Computed values

MgS<sub>8</sub>Y<sub>4</sub>Zn [F-43m, cubic] (+0.75% [111] uniaxial strain) was studied in HSE06@PBE, where its calculated minimum direct band gap equals 2.182 eV.